Q: What does r2SCAN give for PdCu2Au2 (C2/m) (remark: doubtful)?
A: The mixing energy relative to PdCu4 and PdAu4 in the I4/m structure is -18.18 meV atom⁻¹.